DFT results

formula	symmetry	functional	remark	result
Br6GeHoTl	P312	HSE06	4f levels left out	calculated band gap 3.94 eV
GeSb2Zr5	I4/mcm	r2SCAN	-	plasma frequency 2.77 eV; rms Fermi velocity 3.33 ×10⁵ m/s; resistivity times mean free path 23.1 ×10⁻¹⁶ Ω m²; lowest plasma frequency 2.15 eV; highest plasma frequency 3.71 eV; resistivity times mean free path along best axis 14.2 ×10⁻¹⁶ Ω m²
C16H12N4O4Zn	C2/c	HSE06	-	calculated band gap 4.04 eV
F6KSiTl	P312	r2SCAN	-	mean electron effective mass 0.83 electron masses